Calculated properties

MgHfPt<sub>2</sub>Sb<sub>2</sub> in Fdd2, orthorhombic by TPSSh => calculated largest energy gap near the Fermi level 0.268 eV, calculated HOMO-LUMO gap 0.268 eV
SiP2, sheet by HISS => CBM depth below vacuum 3.93 eV
La<sub>2</sub>Pt<sub>3</sub>AgSn<sub>4</sub> in P-4m2, tetragonal, Bi<sub>Sn</sub> (site 2 of 3), site fraction 1/16 by PBEsol => electronic density of states near the Fermi level (within about 0.4 eV) 0.473 states/eV per atom
Pt<sub>4</sub>Pd<sub>5</sub>Ge<sub>4</sub> in I4/m, tetragonal, (101)-oriented surface, 11.1 Å thick by HISS (remark: doubtful: it includes the strain energy of another functional's geometry) => surface energy γ 1.36 J m⁻²
HfMoSi in P31m, W substituting for Mo, 1 in 9 by MS-PBEl => electronic density of states near the Fermi level (within about 0.4 eV) 0.838 states/eV per atom
Ca<sub>2</sub>CrTaO<sub>6</sub> in C2/m, monoclinic, Pb<sub>Cr</sub>, site fraction 1/4 by PBEsol (remark: not the ground state; doubtful: the moment doesn't fit the electron count, so bands are partly filled on this k-mesh) => net spin magnetisation per cell 9.098 μB, maximum local spin moment 2.436 μB
Ti<sub>4</sub>WRu<sub>3</sub> in P4/mmm, tetragonal, (110)-oriented surface, 8.6 Å thick by HSE06 => electronic density of states near the Fermi level (within about 0.2 eV) 0.675 states/eV per atom
Cu<sub>8</sub>Sb in I4/mmm, tetragonal, H<sub>i</sub><sup>0</sup>, copper-rich, 27 atoms/cell by PBEsol => formation enthalpy 0.27 eV
full-Heusler HfCo<sub>2</sub>Sn by HSE06 => electronic density of states near the Fermi level (within about 0.4 eV) 0.238 states/eV per atom, maximum local spin moment 1.374 μB
Y<sub>5</sub>ScCu<sub>4</sub> in P4/mmm, tetragonal, (110)-oriented surface, 4.8 Å thick by HISS => WF 3.00 eV
SnGe<sub>2</sub>Te<sub>6</sub> in C2/c, monoclinic by MS1 (remark: doubtful: it includes the strain energy of another functional's geometry) => formation enthalpy 0.00 eV per atom
LaScZn<sub>8</sub>Ga<sub>4</sub> in C2/m, monoclinic by PET-OMat-S (machine-learned potential) => formation enthalpy -0.26 eV per atom
Cs3KS2 in P-4m2, neutral Cs-on-K antisite, 24-atom cell, from the pure elements by r2SCAN => formation enthalpy -0.10 eV
Pt<sub>3</sub>Ni<sub>5</sub> in Cmmm, orthorhombic by r2SCAN+rVV10 => electronic density of states near the Fermi level (within about 0.4 eV) 1.101 states/eV per atom, spin polarisation near the Fermi level -66.69 %, maximum local spin moment 0.934 μB
CsHg<sub>2</sub>InSe<sub>4</sub> in I222, orthorhombic, (100)-oriented surface, 13.7 Å thick by HSE12 (remark: doubtful: the k-points may have missed a band edge, or a crossing of bands) => valence band maximum below the vacuum level 6.21 eV
Ca2IrInN in P4/mmm, Ge substituting for In, 1 in 6 by r2SCAN => unit-cell parameter a 5.103 Å, lattice parameter c 3.794 Å, avg. dopant–NN distance (8 neighbors) 3.099 Å, ΔV/V (per-atom volumes) -0.736 %
YCu<sub>4</sub>Zn<sub>2</sub> in I4/mmm, tetragonal, (100)-oriented surface, 15.9 Å thick by r2SCAN+SOC => WF 4.17 eV
CaY<sub>3</sub>Ni<sub>8</sub> in Cm, monoclinic, Zn<sub>Ni</sub> (site 3 of 4), site fraction 1/24 by PBEsol => energy of substitution -0.03 eV
SnTiNb2S8 in C2, Li substituting for Sn, 1 in 4 by rVV10 => electronic density of states near the Fermi level (within about 0.4 eV) 0.295 states/eV per atom
BaHf<sub>4</sub>S<sub>8</sub> in R-3m, rhombohedral, N<sub>S</sub> (site 2 of 2), site fraction 1/16 by r2SCAN => unit-cell parameter a 7.186 Å, lattice parameter c 22.39 Å, avg. dopant–NN distance (3 neighbors) 2.105 Å, ΔV/V (per-atom volumes) -3.476 %
CuSO<sub>4</sub> in P2<sub>1</sub>/m, monoclinic, two-dimensional (2D) nanosheet, 3-layer-thick film by HSE06+D3(BJ) (remark: not the ground state) => calculated bandgap 3.40 eV
VPt<sub>4</sub> in C2/m, monoclinic by PBEsol => electronic density of states near the Fermi level (within about 0.4 eV) 1.123 states/eV per atom
Ba2SiO4 in P21/m, (010) surface, 14.2 Å film by HSE06 => CBM depth below vacuum 1.44 eV
Na<sub>3</sub>WO<sub>4</sub>Cl in P4/nmm, tetragonal, P<sub>O</sub>, site fraction 1/16 by PBEsol => energy of substitution 5.84 eV
Ta<sub>4</sub>Mo<sub>3</sub>Ir in Pmmm, orthorhombic, Hf<sub>Ta</sub> (next to 4 Ir and 4 Mo), 25% Hf substitution by r2SCAN (remark: doubtful: the average over energy may be far from the value at the Fermi level itself, and can even change the other way) => electronic density of states near the Fermi level (within about 0.4 eV) 0.590 states/eV per atom
Au3In2Sb in Cmcm by PET-OMat-S (machine-learned potential) => cell volume per atom 23.6 Å3/atom
Pt2Sn in I4/mmm by PBEsol => calculated bandgap 0.00 eV
Ba<sub>3</sub>NiO<sub>4</sub> in R-3c, rhombohedral by vdW-DF2 => maximum local spin moment 1.254 μB
Ti5Te4 in I4/m, (101) surface, 6.9 Å film by PET-OMat-S (machine-learned potential) => surface energy γ 0.99 J m⁻²
Sr<sub>2</sub>CuOsO<sub>6</sub> in I4/m, tetragonal, (100)-oriented surface, 10.7 Å thick by PBEsol => electronic density of states near the Fermi level (within about 0.2 eV) 0.325 states/eV per atom, maximum local spin moment 0.502 μB
Sr<sub>3</sub>InO in Pm-3m, cubic, Sn<sub>In</sub>, site fraction 1/7 by vdW-DF2 (remark: doubtful: it includes the strain energy of another functional's geometry) => energy of substitution -0.95 eV
ScAlGe, (100) slab, ca. 8 Å thick, in the ordered crystal's own setting, outermost Al sites occupied by In by LDA => WF 3.54 eV